Computed values

When Y4SbTe7 (space group P-4m2) is calculated with r2SCAN+rVV10, the calculated E_g^SOC is 0.00 eV.
We ran DFT-r2SCAN on Hf3Sc13 (space group Amm2) and found that its calculated E_g^SOC is 0.00 eV.
When ZnPtMnCr (space group F-43m) is calculated with DFT-r2SCAN, the calculated E_g^SOC is 0.00 eV.
We ran DFT-HSE06 on Sn3Ru4Ti (space group I4/mmm) and found that its calculated E_g^SOC is 0.00 eV.
When Zn3Pt5La2 (space group Ibam) is calculated with DFT-r2SCAN, the calculated E_g^SOC is 0.00 eV.
When Sn2PtPdBa (space group I-4m2) is calculated with DFT-r2SCAN, the calculated E_g^SOC is 0.00 eV.
When La2AgAuGe2 (space group P-6m2) is calculated with DFT-HSE06, the calculated E_g^SOC is 0.00 eV.
When SnHf4AsN2 (space group P-6m2) is calculated with DFT-r2SCAN, the calculated E_g^SOC is 0.00 eV.